Calculated properties

According to rev-vdW-DF2, MoWSe₂Te₂ (P3m1) (biaxial ε∥ = +2%, (0001) plane) has a lattice parameter a of 3.487 Å, a unit-cell edge length c of 13.46 Å, a crystallographic density Dx of 8.120 g cm⁻³, a ⟨dNN⟩ of 2.627 Å, a shortest Se–neighbor distance in the first coordination shell of 2.572 Å and a maximum first-shell Se–neighbour separation r_max of 2.577 Å.

According to LDA, Ba2BiVO6 (P4/mmm) has a DOS within ~0.2 eV of EF of 0.232 states/eV per atom and a maximum atom-resolved spin moment of 0.000 μ_B.

According to PET-MAD-S 1.6 (machine-learned potential), Hg₂AsI (R3m) (biaxial ε∥ = +1.6%, (0001) plane) has an energy difference ΔE with respect to the unstrained lattice of 4.133 meV atom⁻¹ and a half-trace of the in-plane stress tensor (compression negative) of 1.208 GPa.

According to PBEsol, CdCl₂ (cadmium chloride) (Pnnm) (remark: without LO-TO splitting) has a highest optical phonon frequency at Γ of 274 1/cm.

According to PBE, CuGaO₂ (copper gallium oxide) (P3m1) (at p = 4 GPa) has a ΔV/V0 of -3.555 %.

At the HSE06+D3(BJ)+SOC level, MoSi2-type Al₂Os (biaxial ε∥ = -1.6%, (001) plane) (remark: doubtful: the step to a band edge, which was taken from another method's bands, may not hold here) shows a calculated Eg of 1.20 eV.

According to LAK, Pt₃NiSi₄ (platinum nickel silicide) (Pm) (biaxial ε∥ = -1%, (010) plane) has a DOS within ~0.2 eV of EF of 0.247 states/eV per atom.

At the rVV10 level, B₂NP (P6̄m2) shows a formation energy of 0.09 eV per atom.